DFT results

At the r2SCAN ΔSCF on r2SCAN+rVV10 geometries level, a surface Zn atom (bonded to 2 F and O, and to Cl of the adsorbate; 1.2 Å below the adsorbate-free surface's top heavy atom) beside reacted TaCl5 (split into Cl4Ta (on F, O and Zn) and Cl (on Zn)) on fluorinated hexagonal (wurtzite) ZnO(10-10) with a surface F density of 11.9 nm⁻² (coverage 0.75 per nm²) (remark: its lab check passed, but had no case like this; the surface is metastable, as it has a lower form; its calibration, in a metal, may not carry over; other products may be lower) shows a core-level Zn 2p3/2 binding energy (from the vacuum level of the adsorbate-free surface, calibrated to one measured line) of 1028.41 eV.